{"formula": "4H-SiC:Sn (P63mc, 0.781% of Si sites, [Sn] = 3.8×10²⁰ cm⁻³)", "case": "periodic array of neutral dopants, site beside 4 C (hexagonal), at the undoped r2SCAN lattice, site symmetry 3m, no spin-orbit coupling", "xc": "LAK on r2SCAN geometries", "remark": "not checked against measurements; another form is close in energy, and other methods may prefer it", "computed lowest unoccupied minus highest occupied band energy in the doped supercell over the k-point set [eV]": 2.994}
{"formula": "3C-SiC:Te (F-43m, [Te] = 1.8×10²¹ cm⁻³, 3.7% of C sites)", "case": "periodic array of neutral dopants, at the undoped r2SCAN lattice, no spin-orbit coupling", "xc": "TASK on r2SCAN geometries", "remark": "not checked against measurements; its carriers just fill a band of the ordered array, and might be free in a random alloy", "computed lowest unoccupied minus highest occupied band energy in the doped supercell over the k-point set [eV]": 0.000}
{"formula": "β-Ga2O3 (C2/m) with 4.17% Sb occupancy of the Ga sublattice (N_Sb = 1.6×10²¹ cm⁻³)", "case": "periodic array of neutral dopants, site beside 6 O, at the undoped r2SCAN lattice, site symmetry m, no spin-orbit coupling", "xc": "HSE06 on r2SCAN geometries", "remark": "not checked against measurements; another form is close in energy, and other methods may prefer it", "computed lowest unoccupied minus highest occupied band energy in the doped supercell over the k-point set [eV]": 1.905}